Calculated properties

Task: estimate the r²SCAN result for the (010) Pt₂CuB surface (Immm, no. 71).
Answer: workfunction 5.67 eV